Simulation summary

r2SCAN run on rhombohedral CuGaF₆ (space group R3̄, rhombohedral) finished: computed minimum direct band gap = 2.05 eV